Simulation summary

compound; symmetry; theory; result
Tl2AgCaBr5; Cmc21; r2SCAN+rVV10; "mean net atomic charge of Tl from Bader analysis 0.70 e; mean net atomic charge of Ag from Bader analysis 0.46 e; mean net atomic charge of Ca from Bader analysis 1.56 e; mean net atomic charge of Br from Bader analysis -0.68 e"
monoclinic Cu₂CeK₂Se₄; C2/m; r2SCAN+rVV10; "hole mass along the b-axis 0.45 m_0; effective mass of holes in the a direction 15 m_0"